Task: estimate the DFT (r2SCAN) result for Ca3Pd20Si6 (space group Fm-3m).
Answer: absorption cross section per unit volume of a small sphere in water from 400 to 700 nm 21 μm²/μm³ and absorption cross section per unit volume of a small sphere in water from 700 to 1350 nm 4.9 μm²/μm³

Q: What does DFT (r2SCAN) give for Nd2Mn3Cu9As7 (space group P-6)?
A: The absorption cross section per unit volume of a small sphere in water from 400 to 700 nm is 12 μm²/μm³ and the absorption cross section per unit volume of a small sphere in water from 700 to 1350 nm is 2.9 μm²/μm³.

Task: estimate the DFT (r2SCAN) result for HfZrAu (space group P4/mmm).
Answer: absorption cross section per unit volume of a small sphere in water from 400 to 700 nm 12 μm²/μm³ and absorption cross section per unit volume of a small sphere in water from 700 to 1350 nm 4.8 μm²/μm³

Task: estimate the DFT (r2SCAN) result for HfZr4N (space group C2/c).
Answer: absorption cross section per unit volume of a small sphere in water from 400 to 700 nm 15 μm²/μm³ and absorption cross section per unit volume of a small sphere in water from 700 to 1350 nm 4.5 μm²/μm³

Task: estimate the r²SCAN+rVV10 result for FrZnBi (space group P-6m2).
Answer: absorption cross section per unit volume of a small sphere in water from 400 to 700 nm 11 μm²/μm³ and absorption cross section per unit volume of a small sphere in water from 700 to 1350 nm 2.4 μm²/μm³

Q: What does DFT (r2SCAN) give for Ti8C3P2N3 (space group P-3m1)?
A: The absorption cross section per unit volume of a small sphere in water from 400 to 700 nm is 19 μm²/μm³ and the absorption cross section per unit volume of a small sphere in water from 700 to 1350 nm is 4.4 μm²/μm³.

Task: estimate the r²SCAN+rVV10 result for SrMnBi2 (space group I4/mmm).
Answer: absorption cross section per unit volume of a small sphere in water from 400 to 700 nm 15 μm²/μm³ and absorption cross section per unit volume of a small sphere in water from 700 to 1350 nm 10 μm²/μm³

Q: What does DFT (r2SCAN) give for Pd2Au8Zn (space group C2/m)?
A: The absorption cross section per unit volume of a small sphere in water from 400 to 700 nm is 24 μm²/μm³ and the absorption cross section per unit volume of a small sphere in water from 700 to 1350 nm is 4.6 μm²/μm³.